Computed values

Within PBE+D3(BJ), AuGaCl4 [C2/m] (at 2 GPa) is found to have a crystal density of 5.099 g/cm^3 and a volumetric change of -5.407 %. rock-salt scandium monoantimonide was studied in WC, where its density of states within about 0.2 eV of the Fermi energy equals 0.185 states/eV per atom, its average v$_F$ equals 6.470 10⁵ m/s, its intraband plasma frequency ω$_p$ (isotropic average) equals 2.834 eV and its directionally averaged resistivity–mean free path product equals 41.23 10⁻¹⁶ Ω m².